Computed values

## Mg4ZnSe5 (R3m)
r2SCAN+rVV10 results
donor level depth EC − ED (hydrogenic model): 59.4 meV
hydrogenic donor radius: 16.8 Å
static relative permittivity εr screening a point charge: 7.2

## Ta2NbC3 (P63/mmc)
r²SCAN results
magnetic moment per atom: 0.0 μB per atom

## Y2N (P-3m1), spin-paired calculation
r2SCAN+D4 results
E_f: -1.2 eV atom⁻¹

## Rh16TaW7O48 (Fmmm)
r²SCAN results
volume: 11 Å³ per atom

## Ba2Sr(BO3)2 (C2/m), site: Ba
r2SCAN+U, at the ground state's structure results
estimated depth of the Eu²⁺ 5d level below the conduction band minimum: 0.58 eV

## Lu2Ir3Si (R-3m)
r²SCAN results
B0: 200 GPa

## Y2Ir3Si5 (Ibam), (021) surface
r²SCAN results
work function Φ: 4.3 eV

## YPdZn (Pnma)
r2SCAN+rVV10 results
volume: 19 Å³ per atom

## elpasolite Rb2NaSmF6
HSE06 results
remark: 4f levels left out
calculated Eg (direct): 8.60 eV

## (2-10) Sc4Hf3O12 surface (P-1)
r²SCAN results
surface formation energy: 1.2 J m-2

## (221) cubic BaPbO3 surface (Pm-3m)
r2SCAN+rVV10 results
surface formation energy: 1.3 J m-2

## Mn13Ga4Ge2Sb2O28 (C2/m)
r2SCAN+U results
mass density: 5.12 g cm⁻³
formation energy with respect to competing phases: -21 meV atom⁻¹